Computed values

formula  symmetry  case  theory  remark  result
calcium magnesium hydride CaMg$_{3}$H$_{8}$  Immm, no. 71  at 6 GPa  GLLB-SC  -  effective mass of electrons 0.62 m_e
SrPbTi2O6  P4/mmm  -  PET-MAD-S 1.6 (machine-learned potential)  without LO-TO splitting  maximum zone-center phonon frequency (no LO-TO splitting) 706 cm-1